Computed values

DFT (r2SCAN) gives the Al_Ni defect at the Σ9 (221)[1-10] symmetric tilt GB in CsCl-type NiAl (1.35 solute atoms per nm²) (remark: not checked against measurements; a lower structure may exist) a minimum E_seg with respect to an equivalent bulk NiAl site (negative if bound) of -1.22 eV.